compound; space group; system; method; remark; result
In2GaTe3; #164; Si substitutional on Ga (Si_{Ga}), on 1 of 4 sublattice sites; DFT-PBEsol; -; electronic density of states near the Fermi level (within about 0.4 eV) 0.430 states/eV per atom
Hf3Zr2CN4; I4/mmm; -; PET-OMAD-S (machine-learned potential); -; frequency of the lowest Γ-point optical mode (negative values denote imaginary frequencies) 84.34 cm^-1
ScGa4Al3N8; Cm; Zn substituting for Ga (site 4 of 4), 1 in 8; DFT-r2SCAN; -; "a 11.69 angstrom; b-axis lattice constant 3.184 angstrom; unit-cell parameter c 11.10 angstrom; mean distance between the dopant and its 4 nearest neighbours 1.996 angstrom; ΔV_atom/V_atom 0.334 %"
Ba2PtAuAl4; #38; (010)-oriented surface, 8.5 Å thin film; DFT-PBEsol; -; electronic density of states near the Fermi level (within about 0.2 eV) 0.565 states/eV per atom
MgYPdAg; #216; (110)-oriented surface, 21.6 Å thin film; DFT-r2SCAN; -; electron work function 3.3 eV
Ga7N2P3As2; P1; S substituting for N (site 2 of 2), 1 in 4; DFT-HSE06; doubtful; ΔE_sub -0.7 eV
Mg2HfZrN4; P2/m; Y substituting for Zr, 1 in 4; SOGGA; -; ΔE_sub 2.2 eV
Bi2WO6; P42/mnm; N substituting for O (2-fold site), 1 in 24; DFT-r2SCAN; -; ΔE_sub 4.3 eV
TaNiSi; #166; (10-11)-oriented surface, 9.9 Å thin film; HSEsol; doubtful: it includes the strain energy of another functional's geometry; surface energy per unit area 2.6 J/m²
Rb2NbVO2I8; #2; -; SCAN+rVV10; -; "electronic density of states near the Fermi level (within about 0.4 eV) 0.360 states/eV per atom; spin polarisation of the electronic states near the Fermi level 16.93 %; maximum atom-resolved spin moment 1.169 μB"
Ag3GeS4; #31; -; DFT-PBEsol; -; "electronic density of states near the Fermi level (within about 0.4 eV) 0.558 states/eV per atom; G_VRH 13.20 GPa; Young's modulus (Voigt–Reuss–Hill average) 37.18 GPa; polycrystalline Poisson's ratio ν (Hill average) 0.408; polycrystalline P-wave velocity 4.099 km s⁻¹; polycrystalline transverse sound velocity 1.616 km s⁻¹"
SrSc4Ni5; #123; (110)-oriented surface, 9.0 Å thin film; DFT-r2SCAN; -; surface energy per unit area 1.1 J/m²
BaMnWO6; P312; neutral O vacancy, 27-atom cell; DFT-HSE06; -; "average outward movement of the atoms coordinating the defect site 0.247 angstrom; maximum change in position of a host atom 0.474 angstrom"
CaSn2S5; P-1; (110) surface, 7.7 Å film; PET-MAD-S 1.6 (machine-learned potential); -; surface energy per unit area 0.3 J/m²
AuCu7Sn8; #164; -; DFT-r2SCAN; -; "a 4.169 angstrom; unit-cell parameter c 20.30 angstrom"
In5AlN4P2; #156; -; PET-OMAD-S (machine-learned potential); -; formation enthalpy -0.1 eV atom⁻¹